Calculated properties

At the r²SCAN level, HgNiC$_4$N$_4$S$_4$ (space group I$\bar{4}$, tetragonal) shows a net moment of 0.14 μB per atom.